Calculated properties

formula & case & functional & remark & result \\
\hline
ZrO2 (polar orthorhombic, No. 29) doped with Sr and W on 3.12% and 3.12% of the cation sites respectively & stress-free, one Zr30SrWO64 SQS, monodomain, 1 = long axis, 3 = polarization direction with fluorite as the nonpolar reference & r2SCAN+rVV10 & not checked against measurements & piezoelectric constant d33 -3.1 pm/V; piezoelectric constant d31 -4.8 pm/V; piezoelectric constant d32 -2.7 pm/V; piezoelectric constant d15 -3.6 pm/V; piezoelectric constant d24 9.2 pm/V; piezoelectric constant d33,f of a clamped film (along c) -5.35 pm/V \\
Ca-Sn co-doped wurtzite AlN with 16.7% Ca and 16.7% Sn on the cation sites & no applied stress, one SQS realization with cell contents Al32Ca8Sn8N48, uniformly poled (one domain) & r2SCAN+rVV10 & this method missed its lab check & piezoelectric constant d33 8.1 pm/V; piezoelectric constant d31 -3.7 pm/V; piezoelectric constant d15 -4.8 pm/V; piezoelectric constant d33,f of a clamped film (along c) 5.24 pm/V \\
Li-Ti co-doped wurtzite GaN with 12.5% Li and 25% Ti on the cation sites & no applied stress, one SQS realization with cell contents Ga30Ti12Li6N48, uniformly poled (one domain) & hybrid DFT (HSE06) & the same calculation in r2SCAN+rVV10 missed its lab check; functionals disagree widely & piezoelectric constant d33 6.0 pm/V; piezoelectric constant d33,f of a clamped film (along c) 3.89 pm/V \\
vacancy-compensated Al-doped Pca2₁ ZrO2 (Al on 12.5% of cation sites, vacancies on 3.12% of O sites) with the dopants filling adjacent cation planes normal to b in turn & fully relaxed Zr28Al4O62 supercell, single-domain, x_1 along the long axis and x_3 along P, with P referenced to fluorite & DFT (r2SCAN) & not checked against measurements; the polar phase is strongly distorted & piezoelectric constant d33 -1.2 pm/V; piezoelectric constant d31 1.2 pm/V; piezoelectric constant d32 -2.1 pm/V; piezoelectric constant d15 -2.9 pm/V; piezoelectric constant d24 21.1 pm/V; piezoelectric constant d33,f of a clamped film (along c) -1.56 pm/V \\
dysprosium-doped wurtzite GaN (8.33% of cation sites) & no applied stress, one SQS realization with cell contents Ga44Dy4N48, uniformly poled (one domain) & r2SCAN+rVV10 & this method missed its lab check & piezoelectric constant d33 4.6 pm/V; piezoelectric constant d31 -2.2 pm/V; piezoelectric constant d15 -3.6 pm/V; piezoelectric constant d33,f of a clamped film (along c) 3.18 pm/V \\
polar orthorhombic (Pca21) HfO2 with Mn on 6.25% of the cation sites and compensating vacancies on 3.12% of the O sites & stress-free, one quasi-random Hf30Mn2O62 cell, single domain, axis 1 the long one and 3 along the polarization as counted from fluorite & hybrid DFT (HSE06) & not checked against measurements & piezoelectric constant d33 -1.1 pm/V; piezoelectric constant d31 -3.6 pm/V; piezoelectric constant d32 -1.9 pm/V; piezoelectric constant d15 -3.6 pm/V; piezoelectric constant d24 5.0 pm/V; piezoelectric constant d33,f of a clamped film (along c) -2.67 pm/V \\
wurtzite AlN with Zn on 4.17% of the cation sites and Ti on 4.17% of the cation sites & stress-free, one quasi-random Al44Zn2Ti2N48 cell, single domain & DFT (r2SCAN) & the same calculation in r2SCAN+rVV10 missed its lab check & piezoelectric constant d33 5.5 pm/V; piezoelectric constant d31 -2.2 pm/V; piezoelectric constant d15 -2.4 pm/V; piezoelectric constant d33,f of a clamped film (along c) 4.14 pm/V \\
wurtzite AlN with Sc on 33.3% of the cation sites, with the dopants confined to every second basal plane & stress-free, Al32Sc16N48 cell, single domain & hybrid DFT (HSE06) & - & piezoelectric constant d33 14.6 pm/V; piezoelectric constant d31 -5.6 pm/V; piezoelectric constant d15 -3.1 pm/V; piezoelectric constant d33,f of a clamped film (along c) 8.34 pm/V \\
HfO2 (polar orthorhombic, No. 29) doped with In and Ta on 3.12% and 3.12% of the cation sites respectively & stress-free, one Hf30InTaO64 SQS, monodomain, 1 = long axis, 3 = polarization direction with fluorite as the nonpolar reference & hybrid DFT (HSE06) & not checked against measurements & piezoelectric constant d33 -1.6 pm/V; piezoelectric constant d31 -4.6 pm/V; piezoelectric constant d32 -1.4 pm/V; piezoelectric constant d15 -3.7 pm/V; piezoelectric constant d24 5.4 pm/V; piezoelectric constant d33,f of a clamped film (along c) -3.23 pm/V \\
lanthanum-doped wurtzite Al0.83Sc0.17N (16.7% of cation sites) & no applied stress, one SQS realization with cell contents Al32Sc8La8N48, uniformly poled (one domain) & r2SCAN+rVV10 & this method missed its lab check & piezoelectric constant d33 13.8 pm/V; piezoelectric constant d31 -5.8 pm/V; piezoelectric constant d15 -8.9 pm/V; piezoelectric constant d33,f of a clamped film (along c) 8.20 pm/V \\
Ce-substituted Pca2₁ ZrO2, 25% of cation sites & stress-free, one Zr24Ce8O64 SQS, monodomain, 1 = long axis, 3 = polarization direction with fluorite as the nonpolar reference & DFT-PBEsol & not checked against measurements; the polar phase is strongly distorted; functionals disagree widely & piezoelectric constant d33 -1.6 pm/V; piezoelectric constant d33,f of a clamped film (along c) 0.74 pm/V \\
Be-Ti co-doped wurtzite GaN with 8.33% Be and 8.33% Ti on the cation sites & no applied stress, one SQS realization with cell contents Ga40Be4Ti4N48, uniformly poled (one domain) & DFT-PBEsol & the same calculation in r2SCAN+rVV10 missed its lab check & piezoelectric constant d33 3.0 pm/V; piezoelectric constant d31 -1.4 pm/V; piezoelectric constant d15 -2.5 pm/V; piezoelectric constant d33,f of a clamped film (along c) 2.18 pm/V \\